DFT results

* (110) face of GaAs with no preadsorbed species, etch step F2(g) → F (on 1 As) + F (on 1 Ga) (F2 breaking its F-F bond), 1.35 nm² cell: r2SCAN+rVV10 (remark: not checked against measurements) product energy relative to the separated reactants -6.21 eV
* gaseous RhH(CH3O)(hfac)(CO), hfac: hexafluoroacetylacetonate: ωB97X-D3(BJ) dipole moment μ 0.92 D
* (0001)-oriented wurtzite Al0.75Y0.25N between short-circuited nitrogen-terminated ZrN(111) electrodes, 8 cation planes thick, ordered alloy with zigzag chains of the rarer cation, rock-salt ZrN strained to fit the film, single domain, at the interface that the polarization points toward: r2SCAN+rVV10 (remark: not checked against measurements; an electrode reconstructed; an interface reacted) number of contacts from film Al to electrode Zr, normalized by interface area 13.4 per nm², shortest distance from a film aluminum atom to an electrode zirconium atom 3.46 Å, average length of interfacial contacts between Al atoms of the film and Zr atoms of the electrode 3.49 Å, number of contacts from film Y to electrode Zr, normalized by interface area 8.1 per nm², shortest distance from a film yttrium atom to an electrode zirconium atom 3.62 Å, average length of interfacial contacts between Y atoms of the film and Zr atoms of the electrode 3.65 Å
* amorphous In-Zn oxide (In:Zn = 1:2), O atom (bonded to 4 Zn; 3.11 Å from the defect) at interstitial H (charge -1; as H on metal; nearest metals Zn at 1.8 Å, In at 2.0 Å, Zn at 2.8 Å, Zn at 3.0 Å and In at 3.0 Å): HSE06 on r2SCAN geometries (remark: such values missed their lab check; a learned potential made the glass; usually not the lowest form at this charge) ¹⁷O quadrupole coupling C_Q (eQV_zz/h) -3.42 MHz
* fluorinated monoclinic HfO2(001), with 7.6 bridging F per nm², Ti atom (bonded to 4 Cl, and to O of the surface) of intact adsorbed TiCl4, coverage 0.95 per nm²: PBEsol ΔSCF on r2SCAN+rVV10 geometries (remark: not checked against measurements; one of several forms of this termination; the surface is metastable, as it has a lower form; less sure, as electrons probably drifted into a level that the hole pulls down; less sure for a transition metal in a compound) Ti 2p3/2 XPS peak shift in binding energy, referenced to Ti with 4 bonded Cl neighbours in TiCl4 vapour -1.02 eV
* orthorhombic Sb2Se3, Pt in an interstitial position, in the growth that favours it most, with chemical potentials relative to the elements of -0.86 eV for Pt: r2SCAN+rVV10 with HSE06 band edges (remark: a lower state may be missing; not checked against measurements) formation energy in the -2 charge state with the Fermi level at the valence band maximum 3.25 eV, formation energy in the -3 charge state with the Fermi level at the valence band maximum 5.34 eV, defect formation energy at mid-gap 1.52 eV
* bare Cu(110) substrate, ordered monolayer of the thiol C18H38S (R-SH → RS* + ½ H2, R = octadecyl), 3.72 molecules per nm², 1 per cell: rev-vdW-DF2 (remark: this kind of calculation missed its lab check; without the metal adatoms that real thiolates bind; such changes were mostly too negative; a thicker slab binds a little more weakly) ΔWF upon coating -0.68 eV
* La atom inserted into amorphous TiN, relaxed from the largest voids, mean over sites: DFT (r2SCAN) (remark: this method missed its lab check; a learned potential made the glass; an estimate, as the glass settled further at some sites; single hops understate the barrier to diffusion) solution energy at the easiest hop's saddle against bulk La 2.93 eV
* Pd in place of one W atom 2.2 Å below the W(110) surface: rev-vdW-DF2 z(Pd) − z(top atoms of clean surface) -2.24 Å, shift of Pd from its lattice site 0.08 Å, shortest Pd–W distance 2.73 Å, net charge on palladium (Bader partitioning) -0.69 e, maximum atomic displacement d_max in the host 0.09 Å
* hydroxylated rutile SnO2(110) with 4.7 terminal and 4.7 bridging OH per nm², C atom (in C4H10Ga; bonded to 2 H, C and Ga; one of 2 alike) of the adsorbed product of the step O-H* + GaEt3 → O-GaEt2* + C2H6, coverage 0.78 per nm²: r2SCAN+rVV10 (remark: the product may have lower forms) shortest C-H bond distance 1.09 Å, maximum C–H bond length 1.10 Å, bond distance R(C–C) 1.53 Å, d(C–Ga) 1.97 Å, height along the surface normal, measured from the adsorbate-free slab's topmost heavy atom 2.0 Å
* H-covered Ag(111) at a coverage of 6.9 H atoms/nm², starting from the clean surface, removal of one surface atom as AgH(g), 0.86 nm² cell: r2SCAN+rVV10 (remark: not checked against measurements; an upper bound) ΔE_removal at the most favorable site found, with any ligands drawn from the surface 3.39 eV
* HF-dosed α-cristobalite SiO2(101) (3.7 nm⁻² HF on a surface with 4.9 nm⁻² F), recoil ejection of SiF2(OH) from the surface, kick along the outward normal to the group SiF2(OH) as a whole, which has 1 Si-O bond to the surface and whose Si lies 1.03 Å below the highest atom, 1.63 nm² cell at 0 K: r2SCAN+rVV10 on r2SCAN geometries (remark: not checked against measurements) single-point removal energy of neutral SiF2(OH) with no geometry optimization 6.95 eV
* TS of the protolysis ZrCl4(g) + CH3CH2OH(g) → Zr(CH3CH2O)Cl3(g) + HCl(g), singlet path: ωB97X-D3(BJ) bond-forming H···Cl distance 1.42 Å, Mayer bond order of the developing hydrogen–chlorine bond 0.69
* baddeleyite (ZrO2), Ta–H defect pair (Ta_Zr–H_i), charge +1, spin 1/2, about C1 symmetry, nucleus: Zr with 7 O at 2.05 to 2.26 Å, 3.54 Å from the atom with the most spin: DD-PBE0 on HSE06 geometries (remark: not checked against measurements; this charge is never the stable one) quadrupolar coupling constant of ⁹¹Zr -22.0 MHz
* perovskite BaZrO3 with 2 Bi for Ba and 1 Ba vacancy in 8 formula units, lowest arrangement found, stress-free, space group P4mm, pseudocubic axes a ≤ b ≤ c: DFT (LDA) (remark: not checked against measurements; includes local shifts around the defects) mean polar off-centring of zirconium along the a axis 0.000 Å, mean Zr polar displacement ⟨ub⟩ 0.000 Å, mean Zr polar displacement along the c axis 0.117 Å, ionic polarization calculated from formal charges 26.8 μC/cm2
* N ingress at the Al-terminated (110) face of Al3Ta, the most weakly bound atom of an adsorbed layer of 4.3 N atoms/nm² (3 per cell), with the others left on the surface, from its most stable site on the surface to that up to 2.15 Å deep: RPBE + harmonic transition-state theory on rescaled rev-vdW-DF2 geometries and vibrations (remark: not checked against measurements) lg(k/s⁻¹) at 200 °C 1.1, lg(k/s⁻¹) at 300 °C 3.2, lg(k/s⁻¹) at 400 °C 4.7